Calculated properties

Q: What does PBEsol ΔSCF on r2SCAN+rVV10 geometries give for a C atom (bonded to H, 2 C and Hf; one of 10 alike) of intact adsorbed HfCp2Cl2 on dehydrated a-SiO2 (strained, exposed Si sites, 1.4 free OH nm⁻²) (coverage = 0.69/nm2) (remark: not checked against measurements; one small patch, and a learned potential made the glass; the surface is metastable, as it has a lower form)?
A: The core-level C 1s binding-energy shift (relative to C bonded to H, 2 C and Hf in gaseous HfCp2Cl2) is 0.52 eV.

Task: estimate the PBEsol ΔSCF on r2SCAN+rVV10 geometries result for a C atom (bonded to 3 H and Al; one of 2 alike) of intact adsorbed AlMe2Cl on fluorinated monoclinic HfO2(-111), with 18.3 F per nm² (coverage 0.76 per nm²) (remark: not checked against measurements; the surface is metastable, as it has a lower form; a bond of the surface opens).
Answer: C 1s core-level shift with respect to C bound to 3 H and Al in gaseous dimethylaluminum chloride -1.08 eV